{"formula": "FePtBi6", "sg": "C2/m", "xc": "BLYP", "average DOS within approximately ±0.4 eV of the Fermi level [states/eV per atom]": 0.567}
{"formula": "NbMo₃", "sg": "Immm", "xc": "r²SCAN+SOC", "calculated bandgap [eV]": 0.00}
{"formula": "TaRhPtZn", "sg": "I-4m2", "xc": "PET-OMat-S (machine-learned potential)", "Hill-averaged shear modulus GH [GPa]": 77.24, "E_VRH [GPa]": 207.0, "elastic tensor component C11 [GPa]": 260.2, "elastic tensor component C12 [GPa]": 197.8, "elastic tensor component C13 [GPa]": 169.1, "elastic tensor component C33 [GPa]": 355.4}
{"formula": "ZrTeSe2", "sg": "Pm", "xc": "HSE06+D3(BJ)", "remark": "doubtful: it includes the strain energy of another functional's geometry", "formation energy [eV per atom]": -1.09}
{"formula": "monoclinic Cu2GeS3", "sg": "Cc", "xc": "HSE06", "atomic volume [Å3/atom]": 18.7}
{"formula": "Mo₄IrRhCu₂", "sg": "P4/mmm", "case": "-4.5% (001) biaxial strain", "xc": "PET-MAD-S 1.6 (machine-learned potential)", "strain energy [meV atom⁻¹]": 77.66, "mean biaxial stress (tension positive) [GPa]": -22.26}
{"formula": "ordered W₀.₇₅Mo₀.₂₅O₃", "sg": "Pmm2", "case": "(010) in-plane biaxial strain of +1%, no out-of-plane cell relaxation", "xc": "HSE06@PBE", "calculated smallest direct gap [eV]": 1.982}
{"formula": "Na₂TlPS₄", "sg": "I-42m", "xc": "optPBE-vdW", "calculated smallest direct gap [eV]": 2.764}
{"formula": "Pb₃Zn₅S₆Te₂", "sg": "P3m1", "case": "lattice parameters set to Cd₃Zn₅S₆Te₂ values", "xc": "r²SCAN+rVV10+SOC", "calculated bandgap [eV]": 0.59}
{"formula": "TaC", "sg": "Cmcm", "experiment": "TaC (Fm-3m): formation enthalpy -35 kcal/mol, or -0.759 eV/atom (298 K)", "xc": "AM05", "remark": "doubtful: it includes the strain energy of another functional's geometry", "formation energy [eV per atom]": -0.26}
{"formula": "KrF3", "sg": "P21/c", "case": "at 1.5 GPa", "xc": "HSE06+D3(BJ)", "calculated smallest direct gap [eV]": 4.914}
{"formula": "KAlTe₂", "sg": "I4/mcm", "xc": "PBEsol", "Hill-averaged shear modulus GH [GPa]": 13.56, "E_VRH [GPa]": 33.51, "energy relative to the C2/c phase [meV atom⁻¹]": -22.92, "ν_VRH": 0.235, "aggregate compressional wave velocity VP [km s⁻¹]": 3.028}